First-principles data

| Crystal | Symmetry | Method | Remark | Alloy formation enthalpy from the Cm parent compounds ScInAlN3 and ScInGaN3 [meV per atom] |
|---|---|---|---|---|
| Sc2In2AlGaN6 | Cm | PBE | doubtful: it includes the strain energy of another functional's geometry | 4.251 |